DFT results

Task: estimate the r2SCAN meta-GGA result for the cesium zinc titanium telluride Cs2ZnTiTe4 (space group I-42m).
Answer: wavenumber of the lowest-lying optical phonon at the Brillouin zone centre (negative if imaginary) 35.06 cm⁻¹

Task: estimate the DFT (PBEsol) result for CoPt8 intermetallic (space group I4/mmm) (under biaxial strain of +1.5% in the (001) plane, other dimensions fixed).
Answer: wavenumber of the lowest-lying optical phonon at the Brillouin zone centre (negative if imaginary) 86.88 cm⁻¹

Task: estimate the r2SCAN meta-GGA result for η-AuSn4 (space group Ccce) (ε = +1.6% along [001], all other strain components zero).
Answer: wavenumber of the lowest-lying optical phonon at the Brillouin zone centre (negative if imaginary) 30.80 cm⁻¹

Task: estimate the r²SCAN+D3(BJ) result for Ba3SiSe5 (space group I4/mcm).
Answer: wavenumber of the lowest-lying optical phonon at the Brillouin zone centre (negative if imaginary) 42.50 cm⁻¹, ε_∞ (isotropic average) 5.528, long-wavelength index of refraction (isotropic average) 2.351 and birefringence (n_e − n_o) 0.036

Task: estimate the DFT (PBEsol) result for Cd2Hg2SSe3 (space group P3m1).
Answer: wavenumber of the lowest-lying optical phonon at the Brillouin zone centre (negative if imaginary) 20.26 cm⁻¹, average κ_L at 300 K 1.230 W m⁻¹ K⁻¹, basal-plane (⊥ c) lattice thermal conductivity at T = 300 K 1.414 W m⁻¹ K⁻¹, lattice thermal conductivity parallel to c (300 K) 0.861 W m⁻¹ K⁻¹ and Tr(κ_L)/3 at 300 K with zero isotopic mass variance 1.240 W m⁻¹ K⁻¹

Q: What does DFT (PBEsol) give for SrMgC2O6 (space group R-3)?
A: The wavenumber of the lowest-lying optical phonon at the Brillouin zone centre (negative if imaginary) is 91.80 cm⁻¹, the ε_∞ (isotropic average) is 2.763, the long-wavelength index of refraction (isotropic average) is 1.662 and the birefringence (n_e − n_o) is -0.183.

Q: What does DFT (PBEsol) give for the calcium gallium antimonide Ca4GaSb (space group P4/mmm)?
A: The wavenumber of the lowest-lying optical phonon at the Brillouin zone centre (negative if imaginary) is 76.60 cm⁻¹.

Q: What does r²SCAN+D3(BJ) give for the zirconium tin bromide ZrSnBr8 (space group P2)?
A: The wavenumber of the lowest-lying optical phonon at the Brillouin zone centre (negative if imaginary) is 31.40 cm⁻¹.

Q: What does HSE06 hybrid DFT give for BaZnIn3 intermetallic (space group I-4m2)?
A: The wavenumber of the lowest-lying optical phonon at the Brillouin zone centre (negative if imaginary) is 33.03 cm⁻¹.

Task: estimate the EAM (force field) result for Ti3Cu (space group Immm).
Answer: wavenumber of the lowest-lying optical phonon at the Brillouin zone centre (negative if imaginary) 62.28 cm⁻¹

Q: What does DFT (PBEsol) give for ScPd4AlGa2 intermetallic (space group P4/mmm)?
A: The wavenumber of the lowest-lying optical phonon at the Brillouin zone centre (negative if imaginary) is 71.38 cm⁻¹.

Q: What does SevenNet-0 (machine-learned potential) give for Mg6TiO8 (space group Fm-3m) (-1.5% uniaxial strain along [001])?
A: The wavenumber of the lowest-lying optical phonon at the Brillouin zone centre (negative if imaginary) is 155.7 cm⁻¹.

Task: estimate the HSE06 hybrid DFT result for La3As2P (space group P-3m1).
Answer: wavenumber of the lowest-lying optical phonon at the Brillouin zone centre (negative if imaginary) 80.42 cm⁻¹

Task: estimate the DFT (PBEsol) result for GeSi2 (space group Imma) (at 6 GPa).
Answer: wavenumber of the lowest-lying optical phonon at the Brillouin zone centre (negative if imaginary) 89.71 cm⁻¹, average κ_L at 300 K 42.22 W m⁻¹ K⁻¹ and Tr(κ_L)/3 at 300 K with zero isotopic mass variance 46.65 W m⁻¹ K⁻¹

Q: What does r²SCAN+D3(BJ) give for ordered PtS0.75Se1.25 (space group P3m1) (under biaxial strain of +3% in the (0001) plane, other dimensions fixed)?
A: The wavenumber of the lowest-lying optical phonon at the Brillouin zone centre (negative if imaginary) is 18.82 cm⁻¹.

Q: What does DFT (PBEsol) give for Sr3Fe2O5 (space group Immm) (at 2 GPa) (remark: doubtful)?
A: The wavenumber of the lowest-lying optical phonon at the Brillouin zone centre (negative if imaginary) is 95.26 cm⁻¹.